First-principles data

* Ti2 W1 (I4/mmm, No. 139): r2SCAN meta-GGA V/N 17 Å3/atom